First-principles data

crystal & space group & system & method & result \\
\hline
Fe2PtPd & P4/mmm & no spin & PBE & volume 13 Å³ per atom \\
CsH2PO3Te & Cm & - & MACE-MPA-0 (machine-learned potential) & formation energy -1.5 eV per atom \\